DFT results

| Formula | Symmetry | Case | Theory | Result |
|---|---|---|---|---|
| cubic Rh (rhodium) | Fm3̄m, No. 225 | Si impurity on the (111) surface, unreconstructed, with the B step (close-packed, with a triangular microfacet), on the vicinal (332) surface with terraces 12.3 Å wide, one Si per 8.0 Å of step, with Si in place of a top-layer Rh atom in the terrace's middle | DFT (PBEsol) | height relative to the unrelaxed terrace -0.16 angstrom; shortest Si-Rh interatomic distance 2.54 angstrom |
| cubic Al (aluminum) | Fm3̄m, No. 225 | Ag impurity on the (111) surface, unreconstructed, with the B step (close-packed, with a triangular microfacet), on the vicinal (332) surface with terraces 13.1 Å wide, one Ag per 8.5 Å of step, with Ag as an adatom on the terrace, in an hcp hollow | DFT (PBEsol) | height relative to the unrelaxed terrace 1.88 angstrom; shortest Ag-Al interatomic distance 2.55 angstrom |
| cubic Cu (copper) | Fm3̄m, No. 225 | Co impurity on the (100) surface, unreconstructed, with the step along [011], on the vicinal (9 -1 1) surface with terraces 11.4 Å wide, one Co per 7.6 Å of step, with Co in place of a top-layer Cu atom in the terrace's middle | DFT (PBEsol) | height relative to the unrelaxed terrace -0.11 angstrom; shortest Co-Cu interatomic distance 2.45 angstrom |